{"formula": "CrO2", "case": "(100) slab, t ≈ 9 Å, outermost O atoms replaced with S", "xc": "PBE", "N(E) within ~0.2 eV of E_F [states/eV per atom]": 0.353, "spin polarisation near the Fermi level [%]": 98.64, "largest local spin magnetic moment μ_spin [Bohr magnetons]": 2.447}